Computed values

AuTa11N12 (R32); r2SCAN meta-GGA; bulk modulus B 334 GPa
LiCeO2 (P21/c); r2SCAN meta-GGA; bulk modulus B 109 GPa
Sr4Ca3Co4Ge(PO4)8 (P1); r2SCAN+U; bulk modulus B 83 GPa
TmCoSi (Pnma); r2SCAN meta-GGA; bulk modulus B 114 GPa
Sb3AsTe3 (R3m); r2SCAN+rVV10; bulk modulus B 39 GPa
Sc4HfN4 (I4/m); DFT-LDA; bulk modulus B 194 GPa
wurtzite-derived zinc silicon nitride; r2SCAN+rVV10; bulk modulus B 218 GPa
tantalum diphosphide (C2/m); r2SCAN meta-GGA; bulk modulus B 172 GPa
Sr5Bi2O2 (P4/mmm); r2SCAN+rVV10; bulk modulus B 48 GPa
Sb2AsSe2 (R-3m); r2SCAN+D4; bulk modulus B 37 GPa
La11Au12GaBi16 (P-4); DFT (PBEsol); bulk modulus B 72 GPa
AgCu16Mg8Ge7Te32 (I-42m); r2SCAN+rVV10; bulk modulus B 52 GPa
Sr2Rh3Ge (R-3m); r2SCAN meta-GGA; bulk modulus B 109 GPa
La2MgNiO6 (R-3); r2SCAN meta-GGA; bulk modulus B 168 GPa
Pd2ThO4 (I41/a); r2SCAN meta-GGA; bulk modulus B 190 GPa
SrFeTeO6 (C2); r2SCAN meta-GGA; bulk modulus B 101 GPa